Calculated properties

[TASK] AlAgSiTe4 (space group I-4, #82) (remark: doubtful): directionally averaged hole effective mass (harmonic mean) = 0.380 m_0
[PET-OMat-S (machine-learned potential)] V2MnOs2 (space group I4mm): atomic volume = 13.4 A^3/atom
[PET-OMat-S (machine-learned potential)] Cu2Co2PtNi (space group P4/mmm): lowest ω_opt(Γ) (< 0 if imaginary) = 84.11 cm^-1
[SG4] LiRuGa2 (space group Fm-3m): formation energy per atom = -0.35 eV atom⁻¹
[rev-vdW-DF2] antiperovskite SnCa3O (space group Pm-3m, #221), [111] axis strained uniaxially by -3% (remark: without LO-TO splitting): maximum zone-center phonon frequency (no LO-TO splitting) = 344 cm^-1
[PET-OMAD-S (machine-learned potential)] Sn2HgZnP3Sb (space group P1, #1): lowest ω_opt(Γ) (< 0 if imaginary) = 43.22 cm^-1
[LDA] NiCoRh8 (space group P2/m, #10) (remark: doubtful: it includes the strain energy of another functional's geometry): formation energy per atom = 0.05 eV atom⁻¹
[r²SCAN] C2Si3 (space group Cm): average DOS within approximately ±0.4 eV of the Fermi level = 0.206 states/eV per atom, maximum phonon frequency at Γ (simulation cell) = 990.5 cm^-1
[SevenNet-0 (machine-learned potential)] AgPd (space group P-6m2, #187) (remark: without LO-TO splitting): maximum zone-center phonon frequency (no LO-TO splitting) = 185 cm^-1
[LDA] ZnBiBr (space group Cmcm): lowest ω_opt(Γ) (< 0 if imaginary) = 15.16 cm^-1
[optB88-vdW] Sc2GaAlN4 (space group P2/m), -1% uniaxial strain along [100]: calculated minimum direct energy gap = 1.103 eV
[SevenNet-l3i5 (machine-learned potential)] Al4Rh3W (space group Pmmm, #47): G_Hill = 61.61 GPa, Young's modulus E in the Hill approximation = 167.9 GPa, Poisson's ratio from the Hill-averaged bulk and shear moduli = 0.363, aggregate compressional wave velocity VP = 5.680 km/s, polycrystalline transverse sound velocity = 2.635 km/s, Debye temperature (elastic) = 366.2 K
[r²SCAN] BaSiO3 (space group R-3m, #166), (11-20) biaxial strain, ε = +2.4%: lowest ω_opt(Γ) (< 0 if imaginary) = -216.2 cm^-1, ⟨ε∞⟩ = 3.658, polarization-averaged long-wavelength refractive index = 1.913; vs observed: unstrained BaSiO3 (P212121): refractive index 1.67
[HSE] Sn5Ge2Si3 (space group Imm2), -0.8% biaxial strain in the (100) plane: average DOS within approximately ±0.2 eV of the Fermi level = 0.031 states/eV per atom, strain-induced change in total energy = 1.499 meV per atom, average in-plane stress (σxx + σyy)/2 (tensile > 0) = -1.079 GPa
[HSE03] TiAs (space group P63/mmc, #194), under 7.5 GPa pressure: average DOS within approximately ±0.2 eV of the Fermi level = 0.317 states/eV per atom
[r2SCAN+D3(BJ)] CuAgLi (space group P3m1, #156): atomic volume = 14.0 A^3/atom